At the PBEsol ΔSCF on r2SCAN+rVV10 geometries level, an S atom (bonded to O of the surface; accepting an H bond from O) of adsorbed atomic S on (0001) surface of α-quartz (SiO2) with 9.7 geminal silanol groups per nm² (0.70 nm⁻² coverage) (remark: its lab check passed, but had no case like this; at best metastable, as a reacted form is lower) shows a S 2p3/2 core ionization energy (relative to the vacuum level of the surface with no adsorbate, calibrated using one experimental peak) of 168.08 eV.